DFT results

## AgCuAl3 (space group #156), (11-20) surface, film 4.2 angstroms in thickness
MACE-MPA-0 (machine-learned potential) results
surface energy γ: 0.8 J/m^2

## CrB4 (space group #71), (110) surface, film 9.7 angstroms in thickness
DFT (LDA) results
remark: doubtful: it includes the strain energy of another functional's geometry
surface energy γ: 2.8 J/m^2

## α-CaH2, (100) surface, film 11.8 angstroms in thickness
PET-OMat-S+D3(BJ) (machine-learned potential) results
surface energy γ: 0.8 J/m^2

## InAl3C3 (space group #187)
DFT-PBEsol results
electronic DOS in a window of about ±0.4 eV centered on the Fermi energy: 0.262 states/eV per atom